Calculated properties

With PET-OMat-S (machine-learned potential), we obtain for NbHfCN (P4/mmm, no. 123) a shear modulus (VRH average) of 143.9 GPa, a Young's modulus (Voigt–Reuss–Hill average) of 365.4 GPa, a second-order elastic constant C$_{11}$ of 483.1 GPa, a second-order elastic constant C$_{12}$ of 230.0 GPa, a second-order elastic constant C$_{13}$ of 116.2 GPa and a second-order elastic constant C$_{33}$ of 495.8 GPa. With DFT (PBEsol), we obtain for Ga$_{4}$NAs$_{3}$ (P$\bar{4}$3m, no. 215) (remark: without LO-TO splitting) a highest-frequency Γ mode without LO–TO splitting of 435 1/cm.